At the PBEsol with spin–orbit coupling level, L12 TiIr3 (Pm-3m) shows a superconducting Tc (mu* = 0.10) of 0.56 K and a superconducting Tc (mu* = 0.16) of 0.00 K. According to r2SCAN+rVV10, the barium strontium manganese sulfide BaSrMnS3 (Pnma) has an average on-site force constant of Ba of 89 N/m, an average on-site force constant of Sr of 71 N/m, an average on-site force constant of Mn of 113 N/m and an average on-site force constant of S of 91 N/m. At the r²SCAN level, ferroelectric LiNbO3 (R3c) (remark: signs depend on the cell's orientation) shows a bare electronic contribution to r33 of 4.18 pm/V, a bare electronic contribution to r51 of 1.14 pm/V, a bare electronic contribution to r13 of 1.08 pm/V and a bare electronic contribution to r22 of 0.12 pm/V. According to r²SCAN, chalcopyrite-type ZnSiP2 (at 600 K) has an upper cut-off frequency enclosing 50% of the integrated spectral thermal conductivity κ(ω) of 50 cm⁻¹ and an upper cut-off frequency enclosing 90% of the integrated spectral thermal conductivity κ(ω) of 116 cm⁻¹. At the r2SCAN+rVV10 and r2SCAN level, the calcium gold fluoride CaAu2F12 (C2) (remark: signs depend on the cell's orientation) shows a piezo constant e14 of 0.05 C/m², a piezo constant e16 of 0.08 C/m², a piezo constant e21 of 0.10 C/m², a piezo constant e22 of -0.12 C/m², a piezo constant e23 of -0.02 C/m² and a piezo constant e25 of -0.07 C/m². According to r²SCAN, the potassium lithium zinc oxide KLiZnO2 (C2/m) (at 300 K) has a median vg of heat-carrying phonons along the κ_max direction of 2.0 km s⁻¹ and a κ-weighted median phonon lifetime for transport along the most conductive direction of 3.4 ps. At the r2SCAN+rVV10 level, Ge1 Se3 Si1 (C2/m) (at 300 K) shows an a-axis lattice thermal conductivity of 3.4 W m-1 K-1, a lattice contribution to the b-axis thermal conductivity of 10 W m-1 K-1 and a lattice thermal conductivity κl in the c direction of 0.78 W m-1 K-1. According to r2SCAN with spin–orbit coupling, holes in As2 Se3 (R-3m) (remark: The undoped crystal's own electrons and holes change the coefficient by 10 μV/K or more up to 10¹⁸ per cm³ at 600 K and up to 10¹⁹ at 900 K, and the second set's often at heavier doping and lower temperature too. Those values, of which some even have their sign reversed, hang on the gap, and on giving electrons and holes the same relaxation time. r2SCAN usually makes a gap too narrow. HSE06 gives these bands a gap of 0.74 eV) has a S at carrier concentration 1e+18 cm⁻³ and T = 900 K of -35 μV/K, a S at carrier concentration 1e+19 cm⁻³ and T = 900 K of 288 μV/K, a S at carrier concentration 1e+20 cm⁻³ and T = 900 K of 314 μV/K and a S at carrier concentration 1e+21 cm⁻³ and T = 900 K of 139 μV/K. At the r2SCAN+U and HSE06 level, Mn2GaCrO6 (P1) (remark: signs depend on the cell's orientation) shows a piezo constant e21 of 0.31 C/m², a piezo constant e22 of -0.10 C/m², a piezo constant e23 of 0.26 C/m², a piezo constant e24 of -0.54 C/m², a piezo constant e25 of 0.00 C/m² and a piezo constant e26 of -0.41 C/m². At the r²SCAN level, the copper indium selenide CuInSe2 (I-42m) (remark: signs depend on the cell's orientation) shows a SHG coefficient d14 of -28.7 pm/V. According to r2SCAN with spin–orbit coupling, holes in Al1 N1 O1 Zn1 (Pmc21) has a peak thermoelectric power factor per relaxation time at 300 K of 15 ×10¹⁰ W/(m K² s), a peak thermoelectric power factor per relaxation time at 600 K of 35 ×10¹⁰ W/(m K² s) and a peak thermoelectric power factor per relaxation time at 900 K of 49 ×10¹⁰ W/(m K² s). At the HSE06 with spin–orbit coupling level, holes in gold indium sulfide AuInS2 (P63/mmc) shows a S at carrier concentration 1e+18 cm⁻³ and T = 600 K of 723 μV/K, a S at carrier concentration 1e+19 cm⁻³ and T = 600 K of 525 μV/K, a S at carrier concentration 1e+20 cm⁻³ and T = 600 K of 327 μV/K and a S at carrier concentration 1e+21 cm⁻³ and T = 600 K of 135 μV/K. According to r2SCAN+U, CoSO4·H2O (C2/c) has a calculated min. direct gap of 3.69 eV. At the r²SCAN level, the bismuth vanadium oxide Bi4V2O11 (Cm) (remark: has imaginary modes) shows a phonon ω_min (imaginary modes negative) of -25 cm⁻¹, a largest phonon frequency in the Brillouin zone of 980 cm⁻¹ and a highest Γ-point LO phonon wavenumber of 971 cm⁻¹. At the r²SCAN level, Cr4Se3S3 (R3) shows a Cr root mean square displacement (1D RMSD) at 0 K of 0.042 angstrom, a Se root mean square displacement (1D RMSD) at 0 K of 0.039 angstrom and a S root mean square displacement (1D RMSD) at 0 K of 0.048 angstrom. At the HSE06 with spin–orbit coupling level, electrons as charge carriers in C6H15NO8 (P21) (remark: The electrons are so heavy that they may hop rather than move in bands, which the calculation assumes) shows a S at carrier concentration 1e+18 cm⁻³ and T = 900 K of -762 μV/K, a S at carrier concentration 1e+19 cm⁻³ and T = 900 K of -563 μV/K, a S at carrier concentration 1e+20 cm⁻³ and T = 900 K of -364 μV/K and a S at carrier concentration 1e+21 cm⁻³ and T = 900 K of -157 μV/K.